Computed values

Compound; System; Method; Remark; Result
substitutional Ge on one Si site 0.5 Å below the Si-terminated (112) surface of tetragonal MoSi2; -; RPBE on rescaled rev-vdW-DF2 geometries; the same calculation in rev-vdW-DF2 missed its lab check on pure metals; "substitution energy of Ge for Si relative to bulk Ge and bulk Si 0.08 eV; impurity segregation energy, E(this site) − E(same site type 4.4 Å deep) -0.58 eV"
trisilylamine adsorbed on fluorinated monoclinic HfO2(-111), with 18.3 F per nm²; coverage 0.76 per nm², intact; HSE06-D3//r2SCAN+rVV10; "not checked against measurements; the surface is metastable, as it has a lower form; a bond of the surface opens"; adsorbate binding energy Eb (more negative = stronger binding) -0.89 eV